wurtzite AlN, magnesium–hafnium complex (Mg_{Al}–Hf_{Al}) | HSE06 | net spin magnetic moment m_s at defect charge +1: 1 μ_B | net spin magnetic moment m_s at defect charge 0: 0 μ_B | net spin magnetic moment m_s at defect charge -1: 1 μ_B